Computed values

Compound  Space group  Case  Functional  Remark  Result
ordered MgS₀.₅Se₀.₅  R-3m  +2.4% (11-20) biaxial strain, out-of-plane dimension fixed  mBJ  -  hole effective mass (harmonic mean over directions) 0.515 m₀
MoSe₂Te₂W  Imm2  [001] axis strained uniaxially by +2%  DFT (PBE)  -  hole effective mass (harmonic mean over directions) 1.061 m₀
Cd₂SeTe₄Zn₃  R3m  [1-100] axis strained uniaxially by -2.4%  DFT-LDA  -  hole effective mass (harmonic mean over directions) 0.196 m₀
HfO₆Sr₂Ti  Amm2  -2.4% (010) biaxial strain, out-of-plane dimension fixed  DFT (PBEsol)  -  hole effective mass (harmonic mean over directions) 1.206 m₀; avg. in-plane stress (+ = tension) -10.48 GPa
Ga₂Ge₂O₅  P-3m1  -  DFT (PBE)  -  hole effective mass (harmonic mean over directions) 1.093 m₀
SSb₂Te₂  -  2D slab  DFT (PBE)  -  hole effective mass (harmonic mean over directions) 0.337 m₀
CdHgS₆Zr₂  R32  +1.6% (0001) biaxial strain, out-of-plane dimension fixed  DFT-LDA  doubtful  hole effective mass (harmonic mean over directions) 0.411 m₀
ordered WSe₁.₅Te₀.₅  Pmn2₁  -  PBE+D3(BJ)  doubtful  hole effective mass (harmonic mean over directions) 0.940 m₀
Cr₄LiO₈Sb  Imm2  -  DFT (PBEsol)  doubtful  hole effective mass (harmonic mean over directions) 1.890 m₀
Pb₄SSeTe₂  Pmm2  +1.6% (001) biaxial strain, out-of-plane dimension fixed  r2SCAN meta-GGA  -  hole effective mass (harmonic mean over directions) 0.145 m₀
K₃S₄Sb  I-43m  -  AM05  -  hole effective mass (harmonic mean over directions) 1.587 m₀
ordered W₀.₇₅Mo₀.₂₅Se₂  P-6m2  (0001)-plane biaxial strain: +0.5%  DFT (PBEsol)  -  hole effective mass (harmonic mean over directions) 0.835 m₀